Calculated properties

## Ti4AuN2S [P-6m2, hexagonal]
r2SCAN results
formation energy: -1.5 eV atom⁻¹

## ZnBiCsTe3 [Cmcm, orthorhombic]
r2SCAN+rVV10 results
formation energy: -0.7 eV atom⁻¹

## Ta2MnSe2S4 [Cc, monoclinic]
r2SCAN+rVV10 results
formation energy: -1.0 eV atom⁻¹

## V7Rh6 [R-3m]
r2SCAN results
formation energy: -0.2 eV atom⁻¹

## BaErCuSe3 [Cmcm]
r2SCAN+rVV10 results
formation energy: -1.9 eV atom⁻¹

## VHf2NaF11 [C2/m, monoclinic]
r2SCAN+U results
formation energy: -3.8 eV atom⁻¹

## In2Pd4SrBa [P-6m2, hexagonal]
r2SCAN results
formation energy: -0.7 eV atom⁻¹

## CsK2Mg2F7 [I4/mmm]
r2SCAN results
formation energy: -3.4 eV atom⁻¹

## Ca3Y3AgS8 [R-3m]
r2SCAN results
formation energy: -2.1 eV atom⁻¹

## Bi2CoTiO6 [R3]
r2SCAN+U results
formation energy: -1.9 eV atom⁻¹

## Bi2ZnCaNa2 [Pmc2_1, orthorhombic]
r2SCAN+rVV10 results
formation energy: -0.6 eV atom⁻¹

## Th3Cr2N6 [I4/mmm, tetragonal]
r2SCAN results
formation energy: -1.5 eV atom⁻¹

## Cu2CoSn3S8 [R-3m]
r2SCAN results
formation energy: -0.5 eV atom⁻¹

## Ni12GdB6 [R-3m, rhombohedral]
r2SCAN results
formation energy: -0.4 eV atom⁻¹

## Sc6C2ON2 [C2/m, monoclinic]
r2SCAN results
formation energy: -1.7 eV atom⁻¹

## ZnCu3Ba2F14 [C2/c, monoclinic]
r2SCAN results
formation energy: -2.6 eV atom⁻¹

## Np2CdCs2S6 [C2/m, monoclinic]
r2SCAN+rVV10 results
formation energy: -1.6 eV atom⁻¹

## Ag3(NO3)2(N3) [Cmc21]
r2SCAN results
formation energy: -0.1 eV atom⁻¹

## Rh2HfIn [Fm-3m]
r2SCAN results
formation energy: -0.8 eV atom⁻¹

## IrRhMoNb [Pmmm, orthorhombic]
r2SCAN results
formation energy: -0.4 eV atom⁻¹

## Y8C3S [R-3m, rhombohedral]
r2SCAN+rVV10 results
formation energy: -0.7 eV atom⁻¹

## Ir4Zn5Ga [C2/m]
r2SCAN results
formation energy: -0.3 eV atom⁻¹

## PtPd2Rh [P4/mmm, tetragonal]
r2SCAN results
formation energy: 0.0 eV atom⁻¹

## Zn4Ni3Mg [P4/mmm, tetragonal]
r2SCAN results
formation energy: -0.2 eV atom⁻¹

## PdN2F2 [C2/m, monoclinic]
r2SCAN+rVV10 results
formation energy: -0.7 eV atom⁻¹

## K4Cu8Te11 [C2/m]
r2SCAN+rVV10 results
formation energy: -0.4 eV atom⁻¹

## Hf2ON2 [P1, triclinic]
r2SCAN results
formation energy: -2.5 eV atom⁻¹

## LaPtAgAl2 [P4/nmm]
r2SCAN results
formation energy: -0.8 eV atom⁻¹

## Cu4Ca3Ra2TlO11 [Pmm2, orthorhombic]
r2SCAN results
formation energy: -1.8 eV atom⁻¹

## Cs3La2PuSe6 [C2/m]
r2SCAN+rVV10 results
formation energy: -2.0 eV atom⁻¹

## KRb5Br6 [C2/m, monoclinic]
r2SCAN+rVV10 results
formation energy: -2.0 eV atom⁻¹

## NpCeNa2Cl8 [P-1, triclinic]
r2SCAN+U results
formation energy: -2.4 eV atom⁻¹